Simulation summary

According to r2SCAN, SrRhAs (space group P213) has a mean atomic volume of 23 Å³/atom. At the r2SCAN level, triclinic WGa7Si8O28 (space group P1, triclinic) shows a bulk modulus of 129 GPa. At the r2SCAN level, the (100) monoclinic CdCu2GeSe2S2 surface (space group C2, monoclinic) shows a surface energy per unit area of 0.3 J/m2. At the r2SCAN+rVV10 level, Sn5Se7 (space group C2/m) shows a calculated density of 5.93 g/cm3, an energy relative to competing phases of 28 meV per atom, a cohesive energy (E_coh) of 3.45 eV/atom and a DOS at EF of 0.19 per eV per atom. At the a fit to the RPA's screening (on r2SCAN's bands) level, orthorhombic Be2PN3 (space group Cmc21, orthorhombic) shows a range-separation parameter μ of 1.51 Å⁻¹. According to r2SCAN, the (110) CsCl-type nickel monoaluminide surface (NSP calculation) has a surface energy per unit area of 1.8 J/m2. At the r2SCAN+rVV10 level, the (100) orthorhombic SnZrSe3 surface (space group Pnma, orthorhombic) shows a surface energy per unit area of 0.3 J/m2. According to HSE06, orthorhombic AlInGeS (space group I212121, orthorhombic) has a theoretical VBM–CBM gap of 1.5 eV. According to r2SCAN, tetragonal Ga5CuTe8 (space group P-42m, tetragonal) has a magnetization M of 0.0 μB/atom. According to RPBE, the (311) cubic spinel V2CdO4 surface has a ΔE_H (RPBE) of -0.36 eV, a ΔE_Cl (RPBE) of -1.97 eV and a RPBE adsorption energy difference E_ads(H) − E_ads(Cl) of 1.61 eV. According to r2SCAN+D4, a neutral vacancy on the Te sublattice in rhombohedral BiSb3Te3 (space group R-3m, rhombohedral) (tellurium-rich environment) has a formation energy of 1.6 eV. At the r2SCAN level, TlZrTe2 (space group P-3m1) shows a mean atomic volume of 31 Å³/atom.